Simulation summary

Ti₄CoNi₃Ge₄ [I-42m, no. 121], with the lattice vectors of Zr₄CoNi₃Ge₄
functional: PBEsol
electronic density of states near the Fermi level (within about 0.4 eV): 0.774 states/eV per atom

NbRuCo₄ [F-43m, no. 216]
functional: PBEsol
a-axis lattice constant: 6.593 angstrom
crystal density: 9.958 g cm⁻³
average distance from each atom to its closest neighbor: 2.458 angstrom